DFT results

An ordered monolayer of the thiol C18H38S (R-SH → RS* + ½ H2, R = octadecyl) on clean Cu(100) (packing density 5.26 molecules/nm², 2 per supercell) was studied in rev-vdW-DF2 (remark: not checked against measurements; without the metal adatoms that real thiolates bind), where its monolayer formation energy per molecule from the uncoated substrate and the vapor (negative values favorable) equals -2.88 eV and its reaction energy per unit area relative to the uncoated surface and gas-phase molecules (negative = favorable) equals -15.1 eV/nm².